Calculated properties

| crystal | symmetry | system | theory | result |
|---|---|---|---|---|
| WVSe4 | - | sheet | r2SCAN meta-GGA | magnetic moment 0.16 μB per atom |
| B$_4$CoFeW$_4$ | C2/m | - | DFT (PBE) | mean Fe–neighbor distance (4 nearest neighbors) 2.085 Å; mean Co–neighbor distance (4 nearest neighbors) 2.085 Å |
| C15 HfMo$_2$ | - | Ti atom occupying a Hf lattice site, 1-in-8 replacement | DFT (PBEsol) | substitution energy E$_{sub}$ 0.55 eV |
| hexagonal tungsten mononitride | P-6m2 | (11-20)-oriented surface, 10.0 Å thick | DFT (PBEsol) | density of states within about 0.2 eV of the Fermi energy 0.440 states/eV per atom |